Calculated properties

According to r²SCAN shifted to the HSE06 gap, SrLa4Al4TiO15 (space group Cmmm, no. 65) has a refractive index at 589 nm (along a) of 2.09, a refractive index at 589 nm (along b) of 2.10 and a refractive index at 589 nm (along c) of 2.09.
According to r²SCAN, Nb3Ru4Sn (space group Pmma, no. 51) has a sizes of spin moments (with spin-orbit coupling, Ru) of 0.15 μB and a net spin moment (with spin-orbit coupling) of 0.63 μB per formula unit.
At the r²SCAN+rVV10 level, CsScP2S7 (space group C2) shows a mean Bader charge (Cs) of 0.86 e, a mean Bader charge (Sc) of 1.87 e, a mean Bader charge (P) of 1.63 e and a mean Bader charge (S) of -0.86 e.
At the r²SCAN level, SrPdCuSbAs (space group P4/nmm) shows an absorption of a small sphere in water (400 to 700 nm) of 23 μm²/μm³ and an absorption of a small sphere in water (700 to 1350 nm) of 7.2 μm²/μm³.